Simulation summary

Experiment gives unstrained ZnO (P63mc) a band gap of 3.2 eV (300 K). With M08-HX, we obtain for trigonal zinc oxide (P3m1, #156) (+2.4% biaxial strain in the (0001) plane) a theoretical direct band gap of 5.808 eV and a median energy of optical transitions of 14.45 eV.
With rev-vdW-DF2, we obtain for monoclinic Mn2CN2O2 (C2/m, #12) a mean atomic volume of 10.2 Å³ per atom.